Calculated properties

* nitrogen dangling bond with three Ga neighbours plus an added F atom, near the interface of Si3N4 grown on the polar faces of GaN, interface 2 (Si3N4 on N-polar GaN(000-1)), 1.1 Å into the GaN: r2SCAN (remark: one site in one model; the site was built around H, so may be tight; a lower structure may be missing; the passivant doesn't stay bonded at the defect; the defect moves or rebonds away from this site; not checked against measurements) ΔE_b (positive if bound) with respect to F_i 4.9 Å deep in the GaN, E_F at midgap(GaN) 1.60 eV, fluorine binding energy (> 0 if bound) relative to the interstitial 4.9 Å within GaN, E_F at the CBM of GaN 1.32 eV